[TASK] N vacancy with added O near the SiO2/Si3N4 interface, distance from interface 1 into the amorphous Si3N4: 0.7 Å (remark: one site in one model; a metastable level in HSE06; the same calculation in HSE06 missed its lab check): (+1/0) charge transition level above the a-Si3N4 VBM = 2.79 eV, (0/-1) charge transition level above the a-Si3N4 VBM = 2.94 eV